First-principles data

K$_{3}$NbO$_{4}$ (space group I4/mmm) by r2SCAN → elastic tensor component C$_{33}$ 80.55 GPa, elastic tensor component C$_{44}$ 30.41 GPa, Poisson's ratio ν$_{H}$ in the Hill approximation 0.274, longitudinal wave speed c$_{L}$ in a polycrystal 5.900 km/s, transverse sound velocity v$_{t}$ of the polycrystalline aggregate 3.291 km/s, elastic Debye temperature θ$_{D}$ 431.6 K
Cu$_{3}$BiSe$_{4}$ (space group I$\bar{4}$2m) by PBEsol → elastic tensor component C$_{33}$ 81.77 GPa, elastic tensor component C$_{44}$ 21.73 GPa, Poisson's ratio ν$_{H}$ in the Hill approximation 0.387, longitudinal wave speed c$_{L}$ in a polycrystal 3.714 km/s, transverse sound velocity v$_{t}$ of the polycrystalline aggregate 1.594 km/s, elastic Debye temperature θ$_{D}$ 189.2 K
WVC (space group P-3m1) by PBEsol → elastic tensor component C$_{33}$ 495.2 GPa, elastic tensor component C$_{44}$ 130.1 GPa, direction-averaged Drude plasma frequency 5.194 eV, Drude ħω_p (ab-plane component) 4.934 eV, free-carrier plasma energy in the c direction 5.679 eV, ρ × λ (directional average) 9.715 10⁻¹⁶ Ω m²
W$_{4}$Nb$_{3}$ (space group R$\bar{3}$m) by PBEsol → elastic tensor component C$_{33}$ 364.7 GPa, elastic tensor component C$_{44}$ 118.2 GPa, Poisson's ratio ν$_{H}$ in the Hill approximation 0.323, longitudinal wave speed c$_{L}$ in a polycrystal 5.197 km/s, transverse sound velocity v$_{t}$ of the polycrystalline aggregate 2.656 km/s, elastic Debye temperature θ$_{D}$ 348.9 K
LiLuAg (space group P$\bar{6}$2m) by PBEsol → elastic tensor component C$_{33}$ 70.39 GPa, elastic tensor component C$_{44}$ 19.97 GPa, ω$_{max}$(Γ) of the simulation cell 383.8 cm⁻¹, Poisson's ratio ν$_{H}$ in the Hill approximation 0.379, longitudinal wave speed c$_{L}$ in a polycrystal 3.105 km/s, transverse sound velocity v$_{t}$ of the polycrystalline aggregate 1.369 km/s
ZrV$_{2}$Al$_{2}$ (space group P4/mbm) by PBEsol → elastic tensor component C$_{33}$ 175.7 GPa, elastic tensor component C$_{44}$ 99.42 GPa, Poisson's ratio ν$_{H}$ in the Hill approximation 0.292, longitudinal wave speed c$_{L}$ in a polycrystal 6.621 km/s, transverse sound velocity v$_{t}$ of the polycrystalline aggregate 3.585 km/s, elastic Debye temperature θ$_{D}$ 474.2 K
Pt$_{4}$Pd$_{3}$Al (space group I4/mmm) by PBEsol → elastic tensor component C$_{33}$ 306.8 GPa, elastic tensor component C$_{44}$ 95.32 GPa, Poisson's ratio ν$_{H}$ in the Hill approximation 0.359, longitudinal wave speed c$_{L}$ in a polycrystal 4.596 km/s, transverse sound velocity v$_{t}$ of the polycrystalline aggregate 2.154 km/s, elastic Debye temperature θ$_{D}$ 295.5 K
Sn2Ge3C (space group P3m1) by HISS → elastic tensor component C$_{33}$ 199.4 GPa, elastic tensor component C$_{44}$ 48.37 GPa, Poisson's ratio ν$_{H}$ in the Hill approximation 0.234, empirically estimated Vickers hardness 8.049 GPa, longitudinal wave speed c$_{L}$ in a polycrystal 5.093 km/s, transverse sound velocity v$_{t}$ of the polycrystalline aggregate 3.001 km/s
Y4AuZn (space group P4/mmm) by HSE06 → elastic tensor component C$_{33}$ 89.39 GPa, elastic tensor component C$_{44}$ 38.61 GPa, Poisson's ratio ν$_{H}$ in the Hill approximation 0.238, longitudinal wave speed c$_{L}$ in a polycrystal 4.067 km/s, transverse sound velocity v$_{t}$ of the polycrystalline aggregate 2.384 km/s, elastic Debye temperature θ$_{D}$ 261.4 K
BeAg₂SnS₄ (space group I4̄2m, no. 121) by PBEsol → elastic tensor component C$_{33}$ 105.0 GPa, elastic tensor component C$_{44}$ 28.90 GPa, Poisson's ratio ν$_{H}$ in the Hill approximation 0.355, longitudinal wave speed c$_{L}$ in a polycrystal 4.577 km/s, transverse sound velocity v$_{t}$ of the polycrystalline aggregate 2.168 km/s, elastic Debye temperature θ$_{D}$ 265.3 K
Ta$_{3}$Mo$_{5}$ (space group P4/mmm) by PBEsol → elastic tensor component C$_{33}$ 434.9 GPa, elastic tensor component C$_{44}$ 95.95 GPa, Poisson's ratio ν$_{H}$ in the Hill approximation 0.311, longitudinal wave speed c$_{L}$ in a polycrystal 5.527 km/s, transverse sound velocity v$_{t}$ of the polycrystalline aggregate 2.894 km/s, elastic Debye temperature θ$_{D}$ 382.0 K
BaCo$_{2}$Si$_{2}$ (space group I4/mmm) by HSE06 → elastic tensor component C$_{33}$ 90.04 GPa, elastic tensor component C$_{44}$ 57.94 GPa, Poisson's ratio ν$_{H}$ in the Hill approximation 0.191, longitudinal wave speed c$_{L}$ in a polycrystal 5.302 km/s, transverse sound velocity v$_{t}$ of the polycrystalline aggregate 3.276 km/s, elastic Debye temperature θ$_{D}$ 407.6 K